{"compound": "ordered In0.5Al0.5Sb", "space_group": "No. 156", "system": "[11-20]–[0001] shear strain: +5.4%", "method": "PBEsol", "softest optical mode frequency at q = 0 (negative if unstable) [1/cm]": 34.15}
{"compound": "CaMg2PBi", "space_group": "No. 156", "system": "(11-20) in-plane biaxial strain of +3.6%", "method": "LAK", "directional harmonic mean hole mass ⟨1/mh*⟩⁻¹ [mₑ]": 0.202, "strain energy per atom [meV per atom]": 18.18, "direction-averaged in-plane stress σip (positive for tension) [GPa]": 2.971}
{"compound": "ordered MgS0.5Se0.25Te0.25", "space_group": "No. 156", "method": "PBE", "theoretical energy band gap [eV]": 1.36}
{"compound": "Cs3BiSbBr9", "space_group": "No. 156", "method": "PBEsol", "length of lattice vector a [Å]": 7.887, "lattice constant c [Å]": 9.721, "density [g cm⁻³]": 4.594, "average nearest-neighbor distance [Å]": 3.004, "shortest Sb–X distance (X in the first shell) [Å]": 2.654, "maximum distance from Sb to its first-shell neighbors [Å]": 2.922}